First-principles data

Within r2SCAN, Zn6S3SeTe2 in P3m1 (remark: without LO-TO splitting) is found to have a highest optical phonon frequency at Γ of 331 cm-1.
Within PBEsol, SrCaLa2Au in P4/mmm is found to have a min. optical phonon freq. at Γ (imag. as negative) of 26.55 cm-1.
GeH (germanium monohydride) in R-3m was studied in r²SCAN+D3(BJ), where its density ρ equals 3.729 g/cm³, its nearest-neighbor distance averaged over all atoms equals 1.531 Å, its unit cell dimension a equals 4.025 Å and its mean first-shell distance ⟨R⟩ for the Ge site equals 1.531 Å.
Within r2SCAN, KLi2F3 in Immm is found to have a static k value of 7.2.
Within HSE06, Cs2PdF3Cl in Amm2 (remark: doubtful) is found to have a direction-averaged hole mass mh (harmonic mean) of 3.225 m₀.
Within PBEsol+D3, Cd3ZnTe3S in Pmm2 (uniaxial strain ε = +2% along [001]) (remark: without LO-TO splitting) is found to have a highest optical phonon frequency at Γ of 286 cm-1.
Pd2Cd3 in P-3m1 was studied in SG4, where its D(E) averaged from about 0.2 eV below to about 0.2 eV above EF equals 0.389 states/eV per atom, its Voigt–Reuss–Hill shear modulus equals 24.98 GPa, its polycrystalline Young's modulus (Hill) equals 69.25 GPa, its elastic modulus C11 equals 138.1 GPa, its elastic modulus C12 equals 91.25 GPa and its elastic modulus C13 equals 66.35 GPa.
In2AlNAs2 in P3m1 was studied in HSEsol (remark: without LO-TO splitting), where its highest optical phonon frequency at Γ equals 704 cm-1.
MoSi2-type Au2Al was studied in r2SCAN, where its min. optical phonon freq. at Γ (imag. as negative) equals 86.76 cm-1.
Within HSEsol, Cu3Pt in Pmm2 is found to have a D(E) averaged from about 0.2 eV below to about 0.2 eV above EF of 0.234 states/eV per atom and an average Fermi velocity of 8.412 10⁵ m/s.
AgCu2PS4 in Pmn21 (+2.4% uniaxial strain along [010]) was studied in PBEsol (remark: doubtful), where its relative permittivity εr (electronic contribution, averaged over directions) equals 9.440 and its direction-averaged n(0) equals 3.072.
Within LDA, Hg2InAlI4 in P1 (+0.75% (001) biaxial strain) is found to have a calculated energy gap of 1.35 eV.
Pb2CrSbO6 in C2/m was studied in HSE06 (remark: doubtful), where its CBM effective mass equals 0.49 m₀.
Pb5Se4Te in R-3m (+2% (0001) biaxial strain) was studied in PBEsol, where its min. optical phonon freq. at Γ (imag. as negative) equals 27.20 cm-1.
wurtzite BP in P63mc (+1% uniaxial strain along [11-20]) was studied in PET-OMat-S+D3(BJ) (machine-learned potential), where its E_strain equals 1.321 meV/atom and its uniaxial normal stress (compression negative) equals 3.720 GPa.
HfCu2Zn in P4/mmm was studied in OFR2, where its D(E) averaged from about 0.2 eV below to about 0.2 eV above EF equals 0.806 states/eV per atom.
Within r2SCAN, rhombohedral ScCuO2 (uniaxial strain ε = -2.4% along [0001]) is found to have an E_strain of 7.496 meV/atom and a uniaxial normal stress (compression negative) of -7.651 GPa.
Mg3ZnO4 in C2/m (+1.6% biaxial strain in the (010) plane) was studied in SCAN0, where its calculated smallest valence-to-conduction band gap at the same k-point equals 6.528 eV.
Ca2LaAlN in P4/mmm was studied in r²SCAN+SOC, where its D(E) averaged from about 0.2 eV below to about 0.2 eV above EF equals 0.933 states/eV per atom.
Within r²SCAN+SOC, La3Ga2 in I4/mmm is found to have a cell volume per atom of 28.4 Å3/atom.
Within r2SCAN, Pd2Zn3 in R-3m is found to have a cell volume per atom of 14.0 Å3/atom.
InGaAs2 in P4/nmm was studied in PET-OMAD-S (machine-learned potential), where its highest Γ-point phonon frequency of the simulation cell equals 197.4 cm-1.
Within PBEsol, BiSO3F in P21/m is found to have a static k value of 19.0.
Within PBEsol, ZrGaZn2 in I4/mmm (cell parameters taken from ZrGaAl2) (remark: without LO-TO splitting) is found to have a highest optical phonon frequency at Γ of 235 cm-1.
Within PBEsol, Ba4PBiO in I4mm is found to have a CBM effective mass of 0.18 m₀.
Within WC, CaZn5Te6 in P3m1 is found to have a calculated energy gap of 1.01 eV.
CH4 (methane) in C2/c (pressurized to 8 GPa) was studied in LDA, where its cell volume per atom equals 5.2 Å3/atom.
Within r²SCAN+D3(BJ)-ATM, Na2Li2BaP2 in R-3m is found to have a CBM effective mass of 0.41 m₀.
Na3AsS4 in Pmn21 (on the lattice of Ag3AsS4) was studied in PET-OMAD-S+D3(BJ) (machine-learned potential), where its min. optical phonon freq. at Γ (imag. as negative) equals 10.15 cm-1.
Within r2SCAN, AgMnO2 in C2/m (remark: not the ground state) is found to have a largest atomic spin magnetic moment of 3.474 μ_B.
Zn4SSeTe2 in P3m1 was studied in LDA, where its CBM effective mass equals 0.11 m₀.
BaIrRhP2 in I-4m2 was studied in PET-OMat-S (machine-learned potential), where its cell volume per atom equals 20.2 Å3/atom.